Simulation summary

compound  case  functional  remark  result
aqueous cleavage of the B-O bond of B(OH)2-OSi(OH)3 (a cluster model of borosilicate glass) by two HF  associative route in 1 M pre-associated etchant with 3 extra explicit solvent waters  r²SCAN-D4/SMD//B3LYP-D4  this method missed its lab check  Gibbs energy barrier at 25 °C (largest rise from the reactants or any minimum reached first) 38.5 kJ/mol; log10 of the Eyring rate per bond in s⁻¹ (25 °C, 1 mol/L of preassociated etchant) 6.0
Ge(SiH3)3-H + OH⁻ (aqueous Ge-H cleavage, SiGe cluster model)  3 additional explicit water molecules, 1 M etchant, direct pathway without adduct formation  ωB97M-V/C-PCM//B3LYP-D4  this method missed its lab check; ωB97M-V's barriers for Ge and SiGe are far above those from measured etch rates  Gibbs energy barrier at 25 °C (largest rise from the reactants or any minimum reached first) 128.5 kJ/mol; log10 of the Eyring rate per bond in s⁻¹ (25 °C, 1 mol/L of etchant) -9.7